The etch step (*O)SiF3 + HF(g) + HF(g) → *OH + HF(g) + SiF4(g) (HF breaking the last Si-O back bond, with a second HF as the proton's relay; once the site has reacted with 2 HF) on amorphous SiO2 with 1.4 free OH per nm² (at the Si that starts bonded to F at 1.56, F at 1.57, F at 1.58 and O at 1.59 Å, whose 1.59 Å bond breaks, 1.45 nm² cell) was studied in transition-state theory on RPBE//r2SCAN+rVV10 (remark: r2SCAN+rVV10 missed its lab check on barriers; a lower path may exist; one patch of a glass that a learned potential made; one site of one small amorphous model; the barrier may be largely the molecule's release from another site; the surface is metastable, as it has a lower form), where its log10 k (k in s⁻¹, reaction from the adsorbed state, 25 °C) equals -9.6, its log10 k (k in s⁻¹, reaction from the adsorbed state, 250 °C) equals -0.2 and its log10 k (k in s⁻¹, reaction from the adsorbed state, 600 °C) equals 4.8.